Calculations on a substitutional Sn impurity at the P site (Sn_P) in MnZn2PN4 (Fmm2, no. 42) (1 in 4) with r²SCAN+rVV10 yield a computed energy separation between the highest filled and lowest empty states of 0.000 eV.

With HSE, we obtain for a neutral Sn-site vacancy (V_Sn) in Sn2BaO3 (Pnna, no. 52) (24-atom cell) a computed energy separation between the highest filled and lowest empty states of 0.000 eV.

Calculations on a substitutional Br impurity at the Si site (Br_Si) in cubic barium disilicide (1 in 16) with r²SCAN+rVV10 yield a computed energy separation between the highest filled and lowest empty states of 0.000 eV.

With GGA-PBEsol, we obtain for a substitutional Mn impurity at the Cu site (Mn_Cu) in stannite SnHgCu2Se4 (I-42m, no. 121) (1 in 8) (remark: doubtful: the moment doesn't fit the electron count, so bands are partly filled on this k-mesh) a computed energy separation between the highest filled and lowest empty states of 0.000 eV.

Calculations on Ni2MgO4 (I41/amd, no. 141) with r²SCAN+rVV10 yield a computed energy separation between the highest filled and lowest empty states of 0.000 eV.

Calculations on a substitutional Ru impurity at the Mg site (Ru_Mg) in magnesium silicide (Fm-3m, no. 225) (1 in 32) with optB86b-vdW yield a computed energy separation between the highest filled and lowest empty states of 0.000 eV.

Calculations on a substitutional Hf impurity at the Gd site (Hf_Gd) in InCu4Gd (F-43m, no. 216) (1 in 4) with HSE12s yield a computed energy separation between the highest filled and lowest empty states of 0.000 eV.

Calculations on Pt substituting for W in SrWO4 (C2/c) (1 in 4) with B1WC yield a computed energy separation between the highest filled and lowest empty states of 1.538 eV, a net μ_spin per cell of 2 Bohr magnetons and a maximum local spin moment of 0.628 Bohr magnetons.

With GGA-PBEsol, we obtain for ordered GaP0.25As0.25Sb0.5 (Pmm2, no. 25) a computed energy separation between the highest filled and lowest empty states of 0.026 eV.

Calculations on a substitutional In impurity at the Ge site (In_Ge) (site 8 of 9) in ordered Ge0.5625Si0.4375 (Cm, no. 8) (1 in 18) with GGA-PBEsol (remark: doubtful: it relaxed to a cell whose proportions differ from the given one's by over 8%) yield a computed energy separation between the highest filled and lowest empty states of 0.000 eV.

Calculations on GaCo24Zr4Si13 (P-6, no. 174) with HSE yield a computed energy separation between the highest filled and lowest empty states of 0.000 eV.

With EV93, we obtain for a substitutional S impurity at the Sn site (S_Sn) in antiperovskite SnCa3O (1 in 7) a computed energy separation between the highest filled and lowest empty states of 0.000 eV.

Calculations on a neutral Fe-site vacancy (V_Fe) (site 2 of 3) in Fe2Ge3 (P-4c2, no. 116) (40-atom cell) with HISS (remark: doubtful: the run may have ended in a false, metastable or unconverged electronic or spin state) yield a computed energy separation between the highest filled and lowest empty states of 0.000 eV.

Calculations on neutral antisite Te on the S sublattice (Te_S) (site 3 of 3) in a sheet of ordered HfS1.5Te0.5 (36-atom cell) with optB88-vdW yield a computed energy separation between the highest filled and lowest empty states of 0.141 eV.

With GGA-PBEsol, we obtain for neutral antisite Ga on the In sublattice (Ga_In) (next to 3 As and 1 P) in Ga4In3PAs6 (P1, no. 1) (28-atom cell) a computed energy separation between the highest filled and lowest empty states of 0.048 eV.

Calculations on HgCuAgGeTe4 (I-4, no. 82) with PBEsol+D3(BJ) yield a computed energy separation between the highest filled and lowest empty states of 0.000 eV.